Within GFN1-xTB (tight binding), AgCu2Cl4 (space group P-42m) is found to have a volume of 26.1 Å³/atom.
Within r²SCAN, Mg$_2$ZnHgSe$_4$ (space group Cm) (uniaxially strained by -1% along [100]) is found to have a volume of 26.0 Å³/atom.